Q: What does DFT (r2SCAN) give for PbCd3Se2TeS (Fmm2) (remark: doubtful: the cell and its end members may not have kept one structure)?
A: The PbCd3Se2Te2–PbCd3Se2S2 mixing energy (Pmm2 endmembers as reference) is -2.896 meV atom⁻¹.

Q: What does hybrid DFT (HSE06) give for Pb2Cd6Se4Te3S (Fmm2) (remark: doubtful: the cell and its end members may not have kept one structure)?
A: The PbCd3Se2Te2–PbCd3Se2S2 mixing energy (Pmm2 endmembers as reference) is -2.792 meV atom⁻¹.